Computed values

| crystal | case | method | remark | base-10 logarithm of the TiN(100)-to-SiO2 uptake rate ratio at 150 °C | base-10 logarithm of the TiN(100)-to-SiO2 uptake rate ratio at 250 °C | base-10 logarithm of the TiN(100)-to-SiO2 uptake rate ratio at 350 °C |
|---|---|---|---|---|---|---|
| bare TiN(100) versus amorphous SiO2 with 4.1 OH per nm² | initial uptake of bis(cyclopentadienyl)ruthenium after the inhibitor 3-hexyne (100 Pa; a full layer wherever it stays), precursor at 10 Pa | transition-state theory on optB88-vdW//r2SCAN+rVV10 (no better than guessing on published processes) | r2SCAN+rVV10 missed its lab check on sticking probabilities; first steps on ideal surfaces, not a film's selectivity; one patch of a glass that a learned potential made; the slab has a lower form; this approach missed its lab check on selectivity; uptake on TiN(100) is rough | -14.6 | -12.6 | -11.2 |